When GdTaO4 in C2/c is calculated with HSE06, on the structure from r²SCAN, the optical dielectric constant is 4.16.
We ran r2SCAN on the (01-12) surface of CuNbN2 in R-3m and found that its surface energy γ is 0.66 J m-2.
We ran r2SCAN on Ca2AgCd3As4 in Pm and found that its shear modulus of elasticity is 27 GPa and its elastic modulus is 70 GPa.
When K<sub>2</sub>BaGe<sub>4</sub>B<sub>14</sub>N<sub>14</sub> in P3 is calculated with HSE06, the calculated E<sub>gap</sub> with SO coupling is 1.67 eV.